[DFT-r2SCAN] silver tin antimonide (AgSnSb) (space group Ima2, #46): atomic volume = 24.1 Å³ per atom